First-principles data

Within HSE06 ΔSCF on r2SCAN+rVV10 geometries, α-quartz SiO2(0001) with 9.7 F per nm² (remark: its lab check passed, but had no case like this) is found to have a core-level Si 2p3/2 binding energy (interior line, about 5 Å deep, from the vacuum level, calibrated to one measured line) of 109.76 eV and a core-level O 1s binding energy (interior line, about 5 Å deep, from the vacuum level, calibrated to one measured line) of 539.00 eV.
A C atom (bonded to O and Co, and to O of the surface) of intact adsorbed CoCp(CO)2 on surface-hydroxylated m-HfO$_2$($\bar{1}$11) (2.3 OH_t and 2.3 OH_br per nm²) (surface coverage 0.76 nm⁻²) was studied in PBEsol ΔSCF on r2SCAN+rVV10 geometries (remark: not checked against measurements; a bond of the surface opens; less sure, as electrons probably drifted into a level that the hole pulls down), where its core-level C 1s binding-energy shift (relative to C bonded to O and Co in gaseous CoCp(CO)2) equals -0.50 eV.
Glide on (111) with slip vector 1/2[1$\bar{1}$0] in cubic GaP (space group F$\bar{4}$3m) (shuffle set, 2% biaxial compressive strain in the slip plane) was studied in r2SCAN meta-GGA (remark: not checked against measurements), where its unstable stacking fault energy (relaxed only along the normal) equals 1545 mJ/m², its fraction of the slip at the energy's maximum (relaxed only along the normal) equals 0.5 and its greatest restoring stress (relaxed only along the normal) equals 13.71 GPa.
Within transition-state theory on r2SCAN+rVV10, the reaction O-H* + Ru(tmm)(CO)3 → O-Ru(CO)3(tmm·H)* (Ru(tmm)(CO)3 = tricarbonyl(trimethylenemethane)ruthenium) at a full inhibitor layer of acetic acid (bound by AcOH + OH* → C2H3O2* + H2O; 5.7 per nm²), less one molecule per cell, on wurtzite-structure (B4) CoO(0001) with 5.7 bridging OH per nm², standing in for the native oxide of cobalt (10 Pa gas pressure, 1.40 nm² cell) (remark: not checked against measurements; a higher saddle may lie on the way; an unconfirmed saddle; with estimated vibrations) is found to have a Arrhenius activation energy of the reaction from the adsorbed state (250 °C) of 1.52 eV, a log10 of the prefactor of the reaction from the adsorbed state in s⁻¹ (250 °C) of 12.4, a log10 of the rate constant of the reaction from the adsorbed state in s⁻¹ (250 °C) of -2.2 and a log10 of the reaction probability per collision (250 °C) of -13.9.